Simulation summary

Task: estimate the r2SCAN+SOC result for Na at the Ti position in Ti$_{2}$Ag (I4/mmm, #139) (substituted fraction x = 1/18).
Answer: DOS within ~0.4 eV of E$_{F}$ 0.693 states/eV per atom

Q: What does PET-OMAD-S (machine-learned potential) give for the (11$\bar{2}$0) surface plane of Ga$_{2}$NAs (R3m, #160) (3.6 Å slab)?
A: The E$_{surf}$ is 0.27 J/m2.

Task: estimate the DFT (PBEsol) result for Ba at the Mg position (12-fold site) in magnesium silicide (Pnma, #62) (substituted fraction x = 1/16).
Answer: energy of substitution 0.61 eV

Q: What does r2SCAN meta-GGA give for a neutral F vacancy (next to 2 Ca) in Cs4CaF5 (I4/m) (30-atom cell)?
A: The mean outward displacement of first-shell atoms from the defect site is 0.006 Å and the maximum displacement of a host atom from its unrelaxed position is 0.100 Å.